DFT results

When orthorhombic copper germanide (uniaxial strain ε = +0.8% along [010]) is calculated with r2SCAN, the largest Ge–ligand distance in the first coordination shell is 2.668 Å and the average transverse strain is -0.298 %.
When ZrGe (zirconium monogermanide) in Pnma (under an applied pressure of 2 GPa) is calculated with r2SCAN, the largest Ge–ligand distance in the first coordination shell is 3.032 Å and the volumetric strain is -1.455 %.
When the nickel vanadium germanide Ni4V2Ge5 in Ibam (uniaxial strain ε = -1% along [100]) is calculated with r2SCAN, the largest Ge–ligand distance in the first coordination shell is 2.656 Å and the average transverse strain is 0.298 %.
When Ge2S2SeTe in Pm (+1.5% biaxial strain in the (100) plane) is calculated with r²SCAN+D3(BJ), the largest Ge–ligand distance in the first coordination shell is 2.893 Å and the perpendicular strain ε⊥ along the (100) normal is -1.016 %.
We ran HSE06+D3 on Ge2H6O2S in Cmcm (uniaxial strain ε = -0.75% along [010]) and found that its largest Ge–ligand distance in the first coordination shell is 1.518 Å.
When the iridium palladium germanide IrPd2Ge4 in P-1 (uniaxial strain ε = +2% along [001]) is calculated with r2SCAN, the largest Ge–ligand distance in the first coordination shell is 2.655 Å and the average transverse strain is -1.058 %.
When GeSi13 in Cm (+0.8% uniaxial strain along [010]) is calculated with r2SCAN, the largest Ge–ligand distance in the first coordination shell is 2.398 Å and the average transverse strain is -0.160 %.
When TaVGe in Imma is calculated with r2SCAN, the largest Ge–ligand distance in the first coordination shell is 2.943 Å.
We ran r2SCAN on La2CoSiGe in Cm (uniaxial strain ε = -1.6% along [100]) and found that its largest Ge–ligand distance in the first coordination shell is 2.576 Å.